First-principles data

HSE06 on HSE06+D3(BJ) geometries run on amorphous HfO2 film on a monolayer of WS2, W atom (bonded to 5 S at 2.37 to 2.41 Å; 2.4 Å from the defect's centre; 3.0 Å into the monolayer WS2 from the other interface) at an S vacancy (charge -1; spin moment 1 μB; 1.5 Å into the monolayer WS2 from the interface) in a stack (remark: one small model of the interface) finished: ground-state W partial charge from intrinsic atomic orbitals = 0.34 e
HSE06 on HSE06+D3(BJ) geometries run on amorphous HfO2 film on a monolayer of WSe2, W atom (bonded to 1 H at 1.88 Å and 5 Se at 2.49 to 2.53 Å; bonded to the added H; 3.1 Å into the monolayer WSe2 from the other interface) at a Se vacancy with added 2 H (charge -1; spin moment 1 μB; 2.0 Å into the monolayer WSe2 from the interface) in a stack (remark: one small model of the interface) finished: ground-state W partial charge from intrinsic atomic orbitals = 0.33 e